{"compound": "interstitial H near the interfaces of ZrO2 over SiO2 on Si(001)", "system": "depth 1.4 Å into a-ZrO2 from the second SiO2–ZrO2 interface (interface 3), q = +1: 1 O neighbours, q = -1: 2 Zr neighbours", "method": "TASK", "remark": "one site in one model; shallow levels aren't counted", "thermodynamically stable charge state with the Fermi level at the Si valence band maximum [e]": 1, "charge state of lowest formation energy at the Si conduction band minimum [e]": -1}